DFT results

asymmetric (2 -3 5)/(-1 0 -1) boundary between MnP-type NiSi grains misoriented by 104° with carbon in interstitial boundary sites, site no. 18 of 147 in order of increasing energy from a machine-learning potential, 0.79 solutes per nm² | DFT-PBEsol (remark: not checked against measurements; may depend on the cell's size) | solute segregation energy with respect to its preferred site in bulk NiSi (negative = favourable) -0.79 eV